{"formula": "SrIrCu2", "sg": "R3m", "xc": "DFT-r2SCAN", "average interband dielectric loss factor ε″ over the 800–2500 nm band": 19}
{"formula": "Nb3Ru3Ge2Si", "sg": "P31m", "xc": "DFT-r2SCAN", "V_zz(Nb) [×10²¹ V/m²]": -4.59, "Nb quadrupolar asymmetry parameter η_Q": 0.06, "absolute value of the nuclear quadrupole coupling constant of niobium [MHz]": 35.5, "highest Nb NQR frequency [MHz]": 5.91, "V_zz(Ru) [×10²¹ V/m²]": -2.77, "Ru quadrupolar asymmetry parameter η_Q": 0.19}
{"formula": "Tl2Cr2SnS6", "sg": "P-31m", "xc": "DFT-r2SCAN", "thallium 6s occupation number per atom": 1.8, "centroid of the occupied Tl 6s PDOS (E_VBM = 0) [eV]": -4.68, "thallium 6p occupation number per atom": 0.9, "chromium 3d occupation number per atom": 4.7, "centroid of the occupied Cr 3d PDOS (E_VBM = 0) [eV]": -2.06, "tin 5s occupation number per atom": 1.2}
{"formula": "WMn3B4", "sg": "Pm", "xc": "DFT-r2SCAN", "elastic modulus c44 [GPa]": 226, "elastic modulus c55 [GPa]": 169, "elastic modulus c66 [GPa]": 210, "elastic modulus c15 [GPa]": -9.7, "elastic modulus c25 [GPa]": 1.3, "elastic modulus c35 [GPa]": -16.2}